Calculated properties

NiSeSi in No. 29
functional: r²SCAN+rVV10
remark: doubtful: the k-points may have missed a band edge, or a crossing of bands
theoretical band gap: 0.29 eV

calcium cobalt antimonide CaCoSb2 in No. 129, point defect Mn_Co, 1 of 8 replaced
functional: PBEsol+DMFT
largest lasting moment of a d shell in the paramagnet: 3.391 μB
largest instantaneous moment of a d shell: 3.563 μB

Cu4Si2Te3Se3 in P1
functional: r²SCAN
theoretical band gap: 0.50 eV

L12-ordered CoPt3
functional: HSE06
density of states within about 0.4 eV of the Fermi level: 0.559 states/eV per atom
spin polarisation near the Fermi level: -2.38 %
largest spin moment on one atom: 2.485 μB
measured: ordered moment 1.64 μB (Cu3Au type, for Co, atomically ordered)